Calculated properties

Ta2Nb10SnC4P7 in P-6m2, #187, partner: Cu(111) by DFT (r2SCAN) → work of adhesion at the interface with Cu(111) calculated with the r2SCAN functional 3.76 J m-2, adhesion-to-cohesion ratio for contact with copper (111) at the r²SCAN level 1.20